DFT results

According to transition-state theory on PBE0-D3(BJ)//ωB97M-V, the gas-phase reaction Se(OtBu)2 + NH3 → Se(NH2)(OtBu) + tBuOH (remark: not checked against measurements; the barrier from the reactants' complex may be much higher) has a log10 of the effective first-order rate constant in s⁻¹ for 100 Pa of coreactant at 200 °C of -13.4, a log10 of the effective first-order rate constant in s⁻¹ for 100 Pa of coreactant at 300 °C of -10.7 and a log10 of the effective first-order rate constant in s⁻¹ for 100 Pa of coreactant at 400 °C of -8.7.

According to transition-state theory on r²SCAN-D4//ωB97M-V, the gas-phase reaction WBr5 + H2 → WHBr4 + HBr (remark: not checked against measurements; spin-orbit coupling is treated only roughly) has a log10 of the effective first-order rate constant in s⁻¹ for 100 Pa of coreactant at 200 °C of -5.8, a log10 of the effective first-order rate constant in s⁻¹ for 100 Pa of coreactant at 300 °C of -4.1 and a log10 of the effective first-order rate constant in s⁻¹ for 100 Pa of coreactant at 400 °C of -3.0.

At the transition-state theory on r²SCAN-D4//PBE0-D3(BJ) level, the gas-phase reaction RhCl(CO)2 + H2 → RhH(CO)2 + HCl (remark: not checked against measurements; the saddle lies below the separated products; a lower saddle may have been missed; oxidative addition wasn't searched) shows a log10 of the effective first-order rate constant in s⁻¹ for 100 Pa of coreactant at 200 °C of -1.5, a log10 of the effective first-order rate constant in s⁻¹ for 100 Pa of coreactant at 300 °C of 0.2 and a log10 of the effective first-order rate constant in s⁻¹ for 100 Pa of coreactant at 400 °C of 1.4.

At the transition-state theory on ωB97M(2)//PBE0-D3(BJ) level, the gas-phase reaction Zn(NEt2)2 + H2S → Zn(NEt2)(SH) + HNEt2 (remark: not checked against measurements; the reactants first form a complex; the barrier from the reactants' complex may be much higher) shows a log10 of the effective first-order rate constant in s⁻¹ for 100 Pa of coreactant at 200 °C of 2.4, a log10 of the effective first-order rate constant in s⁻¹ for 100 Pa of coreactant at 300 °C of 2.3 and a log10 of the effective first-order rate constant in s⁻¹ for 100 Pa of coreactant at 400 °C of 2.3.

According to transition-state theory on ωB97M(2)//PBE0-D3(BJ), the gas-phase reaction Ir(dmap)3 + H2O → Ir(OH)(dmap)2 + Hdmap (dmap: 1-dimethylamino-2-propoxo) (remark: not checked against measurements; the saddle lies below the separated products; the barrier from the reactants' complex may be much higher) has a log10 of the effective first-order rate constant in s⁻¹ for 100 Pa of coreactant at 200 °C of 1.2, a log10 of the effective first-order rate constant in s⁻¹ for 100 Pa of coreactant at 300 °C of 1.5 and a log10 of the effective first-order rate constant in s⁻¹ for 100 Pa of coreactant at 400 °C of 1.6.

At the transition-state theory on ωB97M-V//PBE0-D3(BJ) level, the gas-phase reaction BCl3 + HF → BFCl2 + HCl (remark: not checked against measurements; the barrier from the reactants' complex may be much higher) shows a log10 of the effective first-order rate constant in s⁻¹ for 100 Pa of coreactant at 200 °C of -3.4, a log10 of the effective first-order rate constant in s⁻¹ for 100 Pa of coreactant at 300 °C of -2.2 and a log10 of the effective first-order rate constant in s⁻¹ for 100 Pa of coreactant at 400 °C of -1.4.

At the transition-state theory on PBE0-D3(BJ) level, the gas-phase reaction Mn(MeCp)(CO)3 + HF → MnF(CO)3 + MeCpH (remark: not checked against measurements; the saddle lies below the separated products; the barrier from the reactants' complex may be much higher) shows a log10 of the effective first-order rate constant in s⁻¹ for 100 Pa of coreactant at 200 °C of -13.6, a log10 of the effective first-order rate constant in s⁻¹ for 100 Pa of coreactant at 300 °C of -10.7 and a log10 of the effective first-order rate constant in s⁻¹ for 100 Pa of coreactant at 400 °C of -8.7.

According to transition-state theory on ωB97M(2)//PBE0-D3(BJ), the gas-phase reaction W(OMe)6 + NH3 → W(NH2)(OMe)5 + MeOH (remark: not checked against measurements; the barrier from the reactants' complex may be much higher) has a log10 of the effective first-order rate constant in s⁻¹ for 100 Pa of coreactant at 200 °C of -8.6, a log10 of the effective first-order rate constant in s⁻¹ for 100 Pa of coreactant at 300 °C of -6.8 and a log10 of the effective first-order rate constant in s⁻¹ for 100 Pa of coreactant at 400 °C of -5.6.

At the transition-state theory on ωB97M(2)//PBE0-D3(BJ) level, the gas-phase reaction Ge(OtBu)4 + H2O → Ge(OH)(OtBu)3 + tBuOH (remark: not checked against measurements; the barrier from the reactants' complex may be much higher) shows a log10 of the effective first-order rate constant in s⁻¹ for 100 Pa of coreactant at 200 °C of -7.7, a log10 of the effective first-order rate constant in s⁻¹ for 100 Pa of coreactant at 300 °C of -6.0 and a log10 of the effective first-order rate constant in s⁻¹ for 100 Pa of coreactant at 400 °C of -4.7.

At the transition-state theory on CCSD(T)//PBE0-D3(BJ) level, the gas-phase reaction SiMe(NMe2)3 + NH3 → SiMe(NH2)(NMe2)2 + HNMe2 (remark: not checked against measurements; the barrier from the reactants' complex may be much higher) shows a log10 of the effective first-order rate constant in s⁻¹ for 100 Pa of coreactant at 200 °C of -15.5, a log10 of the effective first-order rate constant in s⁻¹ for 100 Pa of coreactant at 300 °C of -12.4 and a log10 of the effective first-order rate constant in s⁻¹ for 100 Pa of coreactant at 400 °C of -10.3.

According to transition-state theory on r²SCAN-D4//PBE0-D3(BJ), the gas-phase reaction MoI4 + SiH4 → MoHI3 + SiH3I (remark: not checked against measurements; oxidative addition wasn't searched) has a log10 of the effective first-order rate constant in s⁻¹ for 100 Pa of coreactant at 200 °C of -7.4, a log10 of the effective first-order rate constant in s⁻¹ for 100 Pa of coreactant at 300 °C of -5.5 and a log10 of the effective first-order rate constant in s⁻¹ for 100 Pa of coreactant at 400 °C of -4.2.

According to transition-state theory on r²SCAN-D4//PBE0-D3(BJ), the gas-phase reaction RuBr3 + NH3 → RuBr2(NH2) + HBr (remark: not checked against measurements; the saddle lies below the separated products; a ground state's spin is unsure; the products need a change of spin; the barrier from the reactants' complex may be much higher) has a log10 of the effective first-order rate constant in s⁻¹ for 100 Pa of coreactant at 200 °C of -3.7, a log10 of the effective first-order rate constant in s⁻¹ for 100 Pa of coreactant at 300 °C of -2.5 and a log10 of the effective first-order rate constant in s⁻¹ for 100 Pa of coreactant at 400 °C of -1.6.